First-principles data

With PET-OMat-S (machine-learned potential), we obtain for IrTaSi2 in No. 26 (remark: without LO-TO splitting) a highest zone-center phonon of 460 cm-1. Calculations on Sc2S in No. 186 with PBEsol yield a resistivity times mean free path, ρλ (along c) of 21.30 10⁻¹⁶ Ω m². Calculations on B3N2P in Imm2 (-0.5% biaxial strain in the (100) plane) with WC yield a calculated smallest direct gap of 0.718 eV. Calculations on MgZnPbSnTe4 in P2/m with WC yield a calculated band gap of 0.00 eV. Calculations on Pt3Nb in No. 123 (with the lattice vectors of MoPt3) with optB88-vdW yield a density of states within about 0.2 eV of the Fermi level of 0.737 states/eV per atom and a mean Fermi velocity of 6.067 10⁵ m/s. With r2SCAN+SOC, we obtain for Al8Ta3Y in No. 160 a density of states within about 0.4 eV of the Fermi level of 0.452 states/eV per atom. With PBEsol, we obtain for SnGe2SiS8 in No. 81 (with the lattice vectors of SnGe2SiSe8) (remark: without LO-TO splitting) a highest zone-center phonon of 501 cm-1. With HSE06, we obtain for Zn4HgSSe4 in No. 160 (-0.5% (10-10) biaxial strain) a lowest optical phonon at the zone centre (negative if imaginary) of 25.32 cm⁻¹.